monoclinic Mg4ZnO5 [No. 12], Li substitutional on Mg, 4i site, fractional coordinates 0.2, 0, 0.8, growth regime where this defect forms most readily; r2SCAN with HSE06 band edges (remark: further charges may be stable); ΔEf(q = +1) with the Fermi energy at the VBM 2.06 eV
monoclinic Ba2Sn3O8 [No. 12], Cl substitutional on O, 4i site, fractional coordinates 0.4, 0, 0.52, growth regime where this defect forms most readily; r2SCAN with HSE06 band edges (remark: further charges may be stable); ΔEf(q = +1) with the Fermi energy at the VBM -1.65 eV
triclinic Bi7Nb3O18 [No. 1], Cr substitutional on Nb, 1a (0.83, 0.64, 0.79), allowed μi giving the lowest defect ΔHf; r2SCAN with HSE06 band edges; ΔEf(q = +1) with the Fermi energy at the VBM 0.03 eV; ΔEf(q = 0) with the Fermi energy at the VBM 1.11 eV; ΔEf(q = -1) with the Fermi energy at the VBM 2.51 eV; ΔEf(q = -2) with the Fermi energy at the VBM 4.12 eV
orthorhombic BaCO3 (barium carbonate) [No. 59], Cl substitutional on O, 4e site, x = 0.25, y = 0.55, z = 0.63, in the growth limit that most favours the defect; r2SCAN with HSE06 band edges (remark: further charges may be stable); ΔEf(q = +1) with the Fermi energy at the VBM 0.11 eV
hexagonal BaZn(BO3)F [No. 174], La substitutional on Ba, under the most favorable growth conditions for the defect; r2SCAN with HSE06 band edges (remark: further charges may be stable); ΔEf(q = +1) with the Fermi energy at the VBM -2.54 eV
trigonal Ag2InAlO4 [No. 164], Si substitutional on Al, assuming phase equilibrium with the bulk decomposition products; r2SCAN with HSE06 band edges (remark: further charges may be stable); ΔEf(q = +1) with the Fermi energy at the VBM 0.53 eV
monoclinic BaTi5O11 (barium pentatitanate) [No. 14], Nb substitutional on Ti, 4e site, x = 0.48, y = 0.51, z = 0.73, in the growth limit that most favours the defect; r2SCAN with HSE06 band edges (remark: further charges may be stable); ΔEf(q = +1) with the Fermi energy at the VBM -3.57 eV
Ca2HfZrO6 [P21/c], N on O's site, site 4e at 0.14 0.2 0.44, in the growth that favours it most; r2SCAN with HSE06 band edges (remark: further charges may be stable); ΔEf(q = +1) with the Fermi energy at the VBM 0.66 eV
orthorhombic RbHfF5 [No. 64], Ta substitutional on Hf, under the most favorable growth conditions for the defect; r2SCAN with HSE06 band edges; ΔEf(q = +1) with the Fermi energy at the VBM -5.45 eV; ΔEf(q = 0) with the Fermi energy at the VBM 1.01 eV; ΔEf(q = -1) with the Fermi energy at the VBM 9.39 eV
ilmenite-type lithium niobate, W substitutional on Nb, under the most favorable growth conditions for the defect; r2SCAN with HSE06 band edges (remark: further charges may be stable); ΔEf(q = +1) with the Fermi energy at the VBM -3.63 eV; ΔEf(q = 0) with the Fermi energy at the VBM 0.95 eV; ΔEf(q = -1) with the Fermi energy at the VBM 5.37 eV; ΔEf(q = -2) with the Fermi energy at the VBM 10.53 eV; ΔEf(q = -3) with the Fermi energy at the VBM 15.68 eV
trigonal CaAs2O6 [No. 162], C substitutional on O, under the most favorable growth conditions for the defect; r2SCAN with HSE06 band edges (remark: further charges may be stable); ΔEf(q = +2) with the Fermi energy at the VBM 0.12 eV
B-niobium pentoxide, Cl substitutional on O, 8f site at (0.11, 0.45, 0.97), most favorable growth conditions for the defect; r2SCAN with HSE06 band edges (remark: further charges may be stable); ΔEf(q = +1) with the Fermi energy at the VBM -2.01 eV; ΔEf(q = 0) with the Fermi energy at the VBM 1.51 eV
cubic Ba2GaNbO6 [No. 225], Ti substitutional on Nb, under the most favorable growth conditions for the defect; r2SCAN with HSE06 band edges; ΔEf(q = 0) with the Fermi energy at the VBM 1.51 eV; ΔEf(q = -1) with the Fermi energy at the VBM 2.38 eV
Sr5Ti2N6 [C2/c], S on N's site, site 8f at 0.21 0.1 0.43, in the growth that favours it most; r2SCAN with HSE06 band edges (remark: further charges may be stable); ΔEf(q = +1) with the Fermi energy at the VBM 0.07 eV
LuTaO4 [I41/a], W on Ta's site, in the growth that favours it most; r2SCAN with HSE06 band edges; ΔEf(q = +1) with the Fermi energy at the VBM -3.49 eV; ΔEf(q = 0) with the Fermi energy at the VBM 0.60 eV; ΔEf(q = -1) with the Fermi energy at the VBM 5.27 eV
triclinic C32H28F6N8O4Zn [No. 2], S substitutional on F, Wyckoff 2i, x = 0.5, y = 1.0, z = 0.66, at equilibrium with the decomposition phases; r2SCAN+rVV10 with HSE06 band edges; ΔEf(q = +1) with the Fermi energy at the VBM -0.46 eV